formula & symmetry & system & functional & remark & IP [eV] & observed \\
\hline
silicon(IV) oxide (SiO$_{2}$) & - & (100) film, ~8 Å thick, outermost O replaced by Se & DFT (PBE) & - & 5.76 & - \\
orthorhombic lanthanum indium oxide & Pnma & (100)-oriented surface, film thickness 11.9 Å & DFT (PBEsol) & - & 5.79 & - \\
beta-carborundum & - & (110)-oriented surface, 15.4 Å thick hydrogen-passivated film & rVV10 & - & 5.24 & - \\
rocksalt indium mononitride & - & (001)-oriented surface, film thickness 13.9 Å & r2SCAN meta-GGA & - & 4.31 & - \\
hexagonal cadmium(II) selenide (CdSe) & P6$_{3}$/mmc & (11$\bar{2}$0)-oriented surface, film thickness 4.1 Å & DFT (PBEsol) & - & 6.06 & CdSe (P63mc): ionisation energy 6.65 eV \\
monoclinic ordered Ge$_{0.5}$Si$_{0.5}$O$_{2}$ & C2/m & (100)-oriented surface, film thickness 8.7 Å & PBEsol+D3(BJ) & - & 6.15 & - \\
Ge$_{4}$H & - & sheet & DFT (PBEsol) & - & 4.40 & - \\
monoclinic ordered InSe$_{0.75}$S$_{0.25}$ & C2/m & sheet, 1 layer thick & r2SCAN+D3(BJ) & doubtful & 6.35 & - \\
tetragonal aluminium orthophosphate (AlPO$_{4}$) & I$\bar{4}$ & (100)-oriented surface, film thickness 10.1 Å & TPSS & - & 8.44 & - \\
boron nitride (BN) & - & carbon substitutional on nitrogen (CN) in a sheet, doped with 25% carbon & DFT (PBE) & - & 5.46 & - \\
monoclinic ordered MoSe$_{1.25}$S$_{0.75}$ & Cm & sheet, 2-layer stack & r2SCAN+rVV10 & doubtful & 5.28 & - \\
trigonal ordered ZnS$_{0.75}$Te$_{0.25}$ & P3m1 & (11$\bar{2}$0)-oriented surface, film thickness 9.8 Å & DFT (PBEsol) & - & 5.29 & - \\
SnBiSbTe4 & R3m & sheet, 2 layers & DFT-LDA & doubtful & 5.05 & - \\
boron monophosphide (BP) & - & silicon substitutional on boron (SiB) in a sheet, 1 out of 16 & HSE06 hybrid DFT & - & 5.36 & - \\
Al4P2AsSb & Cm & (010) surface, 8.1 Å film & HSE06 hybrid DFT & - & 5.80 & - \\
wurtzite magnesium monosulfide & P6$_{3}$mc & (10$\bar{1}$0)-oriented surface, film thickness 3.5 Å & r2SCAN meta-GGA & - & 6.62 & - \\
1T-hafnium(IV) selenide & - & sheet, 3-layer stack & DFT-LDA & - & 5.63 & - \\
rocksalt baria & - & (001)-oriented surface, film thickness 11.0 Å & SCAN & - & 3.19 & BaO (Fm-3m): ionisation energy 5 eV (photoemission threshold) \\
B3N2P & P3m1 & (11-20) surface, 5.5 Å film & DFT (PBE) & - & 5.05 & - \\
SbGaSe$_{2}$S & - & sheet & DFT (PBEsol) & doubtful & 5.47 & - \\
ordered Sn$_{0.75}$Si$_{0.25}$S$_{2}$ & - & neutral silicon on the tin site (SiSn) (site 1 of 2) in a sheet, 24 atoms per supercell & rev-vdW-DF2 & - & 6.99 & - \\
bismuth tellurium iodide (BiTeI) & - & silicon substitutional on bismuth (SiBi) in a sheet, +0.75% in-plane biaxial strain, 14.3% Si doping & DFT (PBE) & doubtful & 5.18 & - \\
HgZnS2 & R3m & (11-20) surface, 4.0 Å film & HSE06@PBE & - & 6.66 & - \\
trigonal ordered Mg$_{0.5}$Zn$_{0.5}$O & P3m1 & (11$\bar{2}$0)-oriented surface, film thickness 6.5 Å & DFT (PBEsol) & - & 5.69 & - \\
orthorhombic Al$_{5}$PAs$_{3}$Sb & Imm2 & (010)-oriented surface, film thickness 8.2 Å & DFT (PBE) & - & 4.98 & - \\
HfTiO4 & I-4m2 & (100) surface, 7.8 Å film & HSE03 & - & 7.72 & - \\
monoclinic disilver carbonate (Ag$_{2}$CO$_{3}$) & P2$_{1}$/m & (001)-oriented surface, film thickness 4.9 Å & HSE06@PBE & - & 6.85 & - \\
monoclinic GeSi$_{2}$C$_{2}$Sn & Cm & (010)-oriented surface, film thickness 7.0 Å & DFT (PBE) & - & 4.72 & - \\
monoclinic ordered PtS$_{0.5}$Se$_{1.5}$ & Cm & sheet, 1 layer thick & rev-vdW-DF2 & doubtful & 6.16 & - \\
hexagonal MoSSe & P6$_{3}$mc & sheet, 3-layer stack & HSE06@PBE & doubtful & 3.98 & - \\
B1 barium monoselenide & - & (001)-oriented surface, film thickness 9.9 Å & PBE+rVV10L & - & 4.23 & BaSe (cubic, Fm-3m): ionisation energy 4.7 eV (298 K, photoelectric threshold) \\
orthorhombic HgZn$_{2}$SeTe$_{2}$ & Imm2 & (100)-oriented surface, film thickness 8.6 Å & DFT (PBE) & - & 5.15 & - \\